First-principles data

Formula  Symmetry  Functional  Result
ScPtSi2  Pnma  r²SCAN  imaginary part of the interband dielectric function at 0.5 eV 42; imaginary part of the interband dielectric function at 0.75 eV 26; imaginary part of the interband dielectric function at 1 eV 21; imaginary part of the interband dielectric function at 1.25 eV 19; imaginary part of the interband dielectric function at 1.5 eV 17; imaginary part of the interband dielectric function at 2 eV 17
WCo2RuP4  P-6m2, No. 187  r²SCAN  imaginary part of the interband dielectric function at 3 eV 13; imaginary part of the interband dielectric function at 5 eV 12
Ba2Au3Ga  Pmm2, No. 25  r²SCAN  imaginary part of the interband dielectric function at 3 eV 5.0; imaginary part of the interband dielectric function at 5 eV 6.5
Mg5Rh2Pd  Pbam, No. 55  r²SCAN  imaginary part of the interband dielectric function at 0.5 eV 76; imaginary part of the interband dielectric function at 0.75 eV 38; imaginary part of the interband dielectric function at 1 eV 31; imaginary part of the interband dielectric function at 1.25 eV 21; imaginary part of the interband dielectric function at 1.5 eV 15; imaginary part of the interband dielectric function at 2 eV 16
CaCo2BP  I4mm, No. 107  r²SCAN  imaginary part of the interband dielectric function at 3 eV 8.4; imaginary part of the interband dielectric function at 5 eV 7.0
Ca2Zn4AlGe3  P-4m2, No. 115  r²SCAN  imaginary part of the interband dielectric function at 3 eV 22; imaginary part of the interband dielectric function at 5 eV 6.6
Ru2Rh4Pt3  C2/m, No. 12  r²SCAN  imaginary part of the interband dielectric function at 0.5 eV 295; imaginary part of the interband dielectric function at 0.75 eV 155; imaginary part of the interband dielectric function at 1 eV 94; imaginary part of the interband dielectric function at 1.25 eV 64; imaginary part of the interband dielectric function at 1.5 eV 49; imaginary part of the interband dielectric function at 2 eV 33
Pt3Cu4  R-3, No. 148  r²SCAN  imaginary part of the interband dielectric function at 3 eV 10; imaginary part of the interband dielectric function at 5 eV 4.8
Sr3Au4In  Immm, No. 71  r²SCAN  imaginary part of the interband dielectric function at 3 eV 4.8; imaginary part of the interband dielectric function at 5 eV 4.2
CuZn2Ga  Cmcm, No. 63  r²SCAN  imaginary part of the interband dielectric function at 3 eV 16; imaginary part of the interband dielectric function at 5 eV 4.3
Sr2CuZn3Ge4  P-4m2  r²SCAN  imaginary part of the interband dielectric function at 3 eV 18; imaginary part of the interband dielectric function at 5 eV 7.4
SrIrInSn  R3m, No. 160  r²SCAN  imaginary part of the interband dielectric function at 0.5 eV 11; imaginary part of the interband dielectric function at 0.75 eV 13; imaginary part of the interband dielectric function at 1 eV 19; imaginary part of the interband dielectric function at 1.25 eV 28; imaginary part of the interband dielectric function at 1.5 eV 18; imaginary part of the interband dielectric function at 2 eV 14
ScTi2Pt9  P4/mmm  r²SCAN  imaginary part of the interband dielectric function at 0.5 eV 20; imaginary part of the interband dielectric function at 0.75 eV 28; imaginary part of the interband dielectric function at 1 eV 38; imaginary part of the interband dielectric function at 1.25 eV 34; imaginary part of the interband dielectric function at 1.5 eV 29; imaginary part of the interband dielectric function at 2 eV 39
CaCu6Al6  Immm, No. 71  r²SCAN  imaginary part of the interband dielectric function at 3 eV 17; imaginary part of the interband dielectric function at 5 eV 6.4
Mg8Ni2Pd  C2/m  r²SCAN  imaginary part of the interband dielectric function at 3 eV 8.7; imaginary part of the interband dielectric function at 5 eV 3.1
Sn4BiSb2  R-3m, No. 166  r2SCAN+rVV10  imaginary part of the interband dielectric function at 0.5 eV 82; imaginary part of the interband dielectric function at 0.75 eV 198; imaginary part of the interband dielectric function at 1 eV 126; imaginary part of the interband dielectric function at 1.25 eV 70; imaginary part of the interband dielectric function at 1.5 eV 48; imaginary part of the interband dielectric function at 2 eV 19